First-principles data

1. zirconia (ZrO2) (space group P4_2/nmc), molybdenum replacing zirconium (MoZr): r²SCAN (remark: the spin is unsure) local magnetic moment on the Mo atom in charge state -1, within its PAW sphere 0.88 Bohr magnetons